Computed values

[r2SCAN+rVV10] Al(100) (Fm3̄m)/YbIn(100) (Pm3̄m) junction: work of separation = 1.98 J/m², shortest distance across = 2.88 Å, contact potential = 1.40 eV
[r2SCAN+rVV10 with HSE06 band edges] MgWO₄(010) (P2/c) with a Ta(110) (Im3̄m) overlayer (remark: this method failed a lab check: a barrier's change between two metals on one substrate): electron barrier = 0.474 eV, hole barrier = 4.34 eV
[r2SCAN meta-GGA] L10 PdAg: magnetic moment = 0.00 μB/atom
[r2SCAN+rVV10] BaO(100) (Fm3̄m)/SnO₂(100) (P4₂/mnm) junction: work of separation = 0.645 J/m², shortest distance across = 2.86 Å, interface dipole = -2.53 eV
[r2SCAN+rVV10] Fm-3m Rh(110) on Pmc21 AlInN2(100) [wurtzite (11-20)] (remark: this method failed a lab check: work of separation): work of separation = 2.64 J/m²
[r2SCAN+rVV10] Cmce Ba5Sb4(100) on Pm-3m BaSnO3(100): work of separation = 1.58 J/m², shortest distance across = 2.59 Å, interface dipole = 0.752 eV
[r2SCAN meta-GGA] ordered Mg₀.₂Zn₀.₈Se (space group I4̄): bulk modulus = 62 GPa
[r2SCAN+rVV10 with HSE06 band edges] Ba₄Ta₂O₉(101̄2) (P6₃/m) on top of Mg₂SiO₄(100) (Pnma): valence offset (film less substrate) = 0.671 eV, conduction offset (film less substrate) = -0.510 eV